tetragonal rutile SnO<sub>2</sub>, Cr substitutional on Sn, μ<sub>tot</sub>(q = 0) = 2 μB, μ<sub>tot</sub>(q = -1) = 3 μB / HISS (remark: such values missed their lab check) / vertical emission energy if radiative (electron capture at charge 0): 1.32 eV / vertical photoionization energy (electron release from charge -1): 3.23 eV / vertical emission energy if radiative (hole capture at charge -1): 0.82 eV / vertical photoionization energy (hole release from charge 0): 2.73 eV
hexagonal Ti<sub>2</sub>AlN (No. 194), oxygen trapped by the titanium vacancy, oxygen with 3 Al and 1 Ti in its coordination shell / r2SCAN+rVV10 on rescaled r2SCAN geometries (remark: not checked against measurements) / binding energy of interstitial O to the vacancy (positive if they attract, without zero-point energy): 0.17 eV / binding energy of interstitial O to the vacancy (positive if they attract, with zero-point energy from r2SCAN): 0.16 eV
beta-Ga<sub>2</sub>O<sub>3</sub>, complex formed by a Be substitutional on Ga and a Fe substitutional on Ga, ground-state configuration in each charge state / DD-r2SCAN (remark: the supercell may bias an open shell's anisotropy; not checked against measurements) / slope of the formation energy with tensile biaxial strain in the (001) plane (charge -1, Fermi level at the valence band top): 70 meV/% / slope of the formation energy with tensile strain under uniaxial stress along [100] (charge -1, Fermi level at the valence band top): 1 meV/%
wurtzite GaN (P63mc), Al on Ga's site next to Be on Ga's site, charge 0, spin 1/2, about Cs symmetry, nucleus: Ga with 4 N at 1.94 to 1.95 Å, 4.36 Å from the atom with the most spin, mean of 2 alike / HSE (remark: the isotropic part lacks core polarization) / principal ⁶⁹Ga hyperfine value (smallest in size): -4.06 MHz / principal ⁶⁹Ga hyperfine value (middle in size): -6.14 MHz / principal ⁶⁹Ga hyperfine value (largest in size): -6.49 MHz
benzotriazole adsorbed on bare monoclinic HfO2(-111), coverage 0.76 per nm², intact / r2SCAN+rVV10 (remark: at best metastable, as a reacted form is lower in r2SCAN+rVV10) / shortest bond from adsorbate N to surface Hf: 2.45 Å / largest change in N-N bond length on adsorption: -0.036 Å
reaction Ti(CH3)2Cp2* → Ti(CH3)2(Cp)* + (Cp)* on Si-terminated C54-TiSi2(111) precovered with 5.5 I per nm², supercell area of 1.82 nm² / harmonic transition-state theory on rev-vdW-DF2 (remark: this method missed its lab check on clean surfaces' barriers; the surface itself rearranges; DFT didn't follow the whole path; may be too fast, as any rise to the separated fragments isn't counted) / log10 of the forward rate constant in s⁻¹ (200 °C): -2.8 / log10 of the forward rate constant in s⁻¹ (300 °C): -0.1 / log10 of the forward rate constant in s⁻¹ (400 °C): 1.7
hexagonal VSi<sub>2</sub> (No. 180), C40 crystal, stretched in the [10-10] direction, cell otherwise free to relax / r²SCAN / true tensile stress (at 15% tensile strain): 26.7 GPa / true tensile stress (at 17.5% tensile strain): 26.5 GPa / true tensile stress (at 20% tensile strain): 23.9 GPa
unpassivated clean InP(110) surface, reaction GeH4(g) → GeH3* + H* (dissociative adsorption; GeH3 goes to the In atom and H to the P atom) at two bonded surface atoms (bare In and bare P), 1.47 nm² supercell / transition-state theory on HSE06-D3(BJ)//r2SCAN+rVV10 (remark: r2SCAN+rVV10 missed its lab check on barriers) / log10 of the rate of crossing the barrier in s⁻¹ (from the gas at 1 Torr, per free site, 400 °C): -2.6 / log10 of the rate of crossing the barrier in s⁻¹ (from the gas at 1 Torr, per free site, 550 °C): -1.4 / log10 of the rate of crossing the barrier in s⁻¹ (from the gas at 1 Torr, per free site, 700 °C): -0.5 / log10 of the rate constant of crossing the barrier in s⁻¹ (from the adsorbed state, 400 °C): 3.5 / log10 of the rate constant of crossing the barrier in s⁻¹ (from the adsorbed state, 550 °C): 5.2 / log10 of the rate constant of crossing the barrier in s⁻¹ (from the adsorbed state, 700 °C): 6.4
gaseous LaH(OEt)2, name: diethoxohydridolanthanum / ωB97M-V without VV10//ωB97X-D3(BJ) (remark: not checked against measurements) / mean static electronic polarizability: 16.8 Å³
intermediate in the aqueous cleavage of the Si-N bond of Si(OSi(OH)3)(OH)2-NHSiH3 (a cluster model of nitride with silica on it) by H3PO4 with H3O⁺, 3 further explicit waters, etchant at 1 mol/L, its parts already together, associative path; at this point: adduct / B3LYP-D4/C-PCM / Si-N distance (bond to the leaving group): 1.988 Å
bare rutile TiO<sub>2</sub>(110), ordered monolayer of the carboxylic acid C7HF5O2 (R-COOH → RCOO* + H*, R = pentafluorophenyl, H* on a surface anion), 2-molecule cell, 3.49 molecules/nm² / rev-vdW-DF2 (remark: this kind of calculation missed its lab check; sensitive to the slab's thickness; such tilts were far too large) / mean tilt of the tails from the surface normal: 19.5 degrees
slab model of the orthorhombic Pca21 HfO<sub>2</sub> (010) surface (free-standing, 6 cation layers), polar axis c, 2×1 cell, bare, doped with 2 Al for Hf and 1 O vacancy per 53 Å² cell, dopants in the outermost cation layer at the face with the higher vacuum level before doping / r2SCAN+rVV10 (remark: not checked against measurements) / mean change on doping in the bond vectors of cation layer 1 (counted from the face with the higher vacuum level before doping): 0.53 Å / mean change on doping in the bond vectors of cation layer 2 (counted from the face with the higher vacuum level before doping): 0.19 Å / mean change on doping in the bond vectors of cation layer 3 (counted from the face with the higher vacuum level before doping): 0.06 Å / mean change on doping in the bond vectors of cation layer 4 (counted from the face with the higher vacuum level before doping): 0.02 Å / mean change on doping in the bond vectors of cation layer 5 (counted from the face with the higher vacuum level before doping): 0.01 Å / mean change on doping in the bond vectors of cation layer 6 (counted from the face with the higher vacuum level before doping): 0.01 Å